Calculated properties

* rh-indium oxide: LDA (remark: doubtful: it includes the strain energy of another functional's geometry) formation energy per atom -1.90 eV atom⁻¹; vs experimental value: formation enthalpy = -925.92 kJ/mol (α, 298 K)
* orthorhombic palladium disulfide, 2D slab, 2 ML: rev-vdW-DF2 cleavage energy Ecl 0.43 J m⁻²
* Ge2AsP, Si substituting for As (site 3 of 3) in a sheet, 11.1% Si: LDA (remark: doubtful) IP 5.46 eV
* cadmium chloride (CdCl2), sulfur at the chlorine position in a sheet, sublattice concentration 1/24: r2SCAN lattice parameter a 3.865 Å, distance between the outermost atomic planes 2.903 Å, average distance from the impurity site to the 3 nearest atoms 2.591 Å, ΔA_atom/A_atom 0.773 %
* AlBPN in I212121: LDA ΔH_mix relative to AlBN2 (P-4m2) and AlBP2 (P-4m2) 197.6 meV atom⁻¹
* ordered In0.5Ga0.5S in R3m, 2D slab, 1 ML: r²SCAN+rVV10 (remark: doubtful) EA 4.04 eV
* Si4C3Ge in P-4m2, neutral fluorine at an interstitial site, 32-atom simulation cell, with respect to the elemental phases: PBEsol defect formation enthalpy ΔHf -2.31 eV
* MnCdV2O7 in C2: r2SCAN (remark: not the ground state) bulk elastic modulus 95 GPa
* Al6N5P in P3m1, neutral missing nitrogen atom (site 1 of 5), 36-atom simulation cell, with respect to the elemental phases: r2SCAN (remark: doubtful: it includes the strain energy of another functional's geometry) defect formation enthalpy ΔHf 6.08 eV
* W6Mo in C2/m: EAM (force field) V/N 15.9 A^3/atom
* ZrTi2 in P6/mmm, (10-10) slab, thickness t = 16.1 Å: PBEsol near-Fermi-level density of states (DOS, window half-width ≈ 0.2 eV) 1.358 states/eV per atom
* CsOs2O6 in I41/amd, Rb substituting for Cs, 1 in 4: PBE substitution energy E_sub 0.09 eV
* lanthanum copper oxytelluride (LaCuOTe) in P4/nmm, (100) slab, thickness t = 8.3 Å: PBEsol EA 2.02 eV
* ordered PbTe0.5S0.5 in R-3m, (11-20) slab, thickness t = 6.5 Å: HSE06 IP 4.60 eV
* zinc silicon nitride (ZnSiN2) in P3m1: PET-MAD-S 1.6 (machine-learned potential) VRH shear modulus G 103.9 GPa, E_Hill 262.3 GPa, elastic stiffness coefficient c11 335.0 GPa, elastic stiffness coefficient c12 122.2 GPa, elastic stiffness coefficient c13 85.27 GPa, elastic stiffness coefficient c33 403.2 GPa
* Cd2HfGeO6 in R3: LDA (remark: doubtful: it includes the strain energy of another functional's geometry) formation energy per atom -2.42 eV atom⁻¹
* InScAl2O6 in P21/c, (010) slab, thickness t = 7.7 Å: r2SCAN IP 6.60 eV
* 4H-silicon carbide, (10-10) slab, H-passivated thin film, t = 8.0 Å: HSE06@PBE EA 1.87 eV
* Cd18TeSe17 in R3m: HSE06 calculated widest gap in the density of states around EF 1.598 eV, calculated energy separation between the highest filled and lowest empty states 1.598 eV
* Ta2VC3 in C2/m, Ti substituting for Ta, 1 in 10: PBEsol near-Fermi-level density of states (DOS, window half-width ≈ 0.4 eV) 0.416 states/eV per atom
* WSeTe, neutral missing selenium atom in a sheet, 36-atom simulation cell, with respect to the elemental phases: PBE (remark: doubtful: it includes the strain energy of another functional's geometry) defect formation enthalpy ΔHf 2.77 eV
* TiMoSeTe3 in P3m1: rev-vdW-DF2 near-Fermi-level density of states (DOS, window half-width ≈ 0.4 eV) 0.465 states/eV per atom
* arsenic triselenide (As2Se3) in P21/c, 2D slab, 3 ML: HSE06@PBE EA 3.79 eV
* CdGeSe3 in R3m, sheet, 3 layers: rVV10 cleavage energy Ecl 0.58 J m⁻²